* Sn3(P2O7)2 [P-1]: r2SCAN+rVV10 bulk modulus 43.9 GPa